Calculated properties

With DFT (r2SCAN), we obtain for a neutral missing Cu atom (VCu) (site 3 of 3) in Al6Cu3Ru in P3m1 (supercell of 40 atoms) a density of states within about 0.4 eV of the Fermi level of 0.226 states/eV per atom.

Calculations on the (0001) α-gallium oxide surface in R-3c (slab thickness = 9.0 Å) with DFT (r2SCAN) yield a mean distance to the nearest neighbour of 1.878 Å, a distance between the film's outermost nuclei of 6.955 Å and a shortest distance between two atoms of 1.779 Å.

With r2SCAN+D4, we obtain for the (001) surface of Ca2BN2F in Pnma (5.0 Å film) an ionization energy of 3.49 eV.

Calculations on Cu3Pt2 in Pm with r2SCAN+SOC yield a density of states within about 0.4 eV of the Fermi level of 0.534 states/eV per atom.

With r2SCAN+rVV10, we obtain for IrLaMgSi2 in I-4m2 (remark: doubtful: it includes the strain energy of another functional's geometry) an energy of formation of -0.79 eV/atom.

With MGGAC, we obtain for Pu4Sb3P in Pm-3m a density of states within about 0.4 eV of the Fermi level of 0.631 states/eV per atom, a spin polarisation near the Fermi level of 87.31 % and a largest spin moment on one atom of 5.095 μB.

With hybrid DFT (HSE06), we obtain for a neutral Pb self-interstitial (Pb_i) in Pb4CaS5 in I4/m (30-atom simulation cell, with respect to the elemental phases) (remark: doubtful: it includes the strain energy of another functional's geometry) a defect formation energy of 3.11 eV.

Calculations on Sn substituting for Cu (SnCu) in CuCaO2 in P4/mmm (1/8 substitution) with TASK yield a density of states within about 0.4 eV of the Fermi level of 0.103 states/eV per atom.

With r2SCAN+D3(BJ), we obtain for a neutral O interstitial in HfSnO4 in Cmmm (48-atom cell, from the pure elements) a defect formation energy of 1.80 eV.

Calculations on La4Ba4SbAs3 in Amm2 with DFT (r2SCAN) yield a mean distance from As to its 9 nearest neighbours of 3.417 Å.

Calculations on the (11-20) Cu2MgBa surface in P63/mmc (slab thickness = 9.0 Å) with SOGGA yield a calculated band gap of 0.00 eV.

With r2SCAN+SOC, we obtain for a neutral Ta-on-Ir antisite defect (TaIr) in IrNbTa2 in P42/mmc (supercell of 32 atoms) a density of states within about 0.4 eV of the Fermi level of 0.583 states/eV per atom.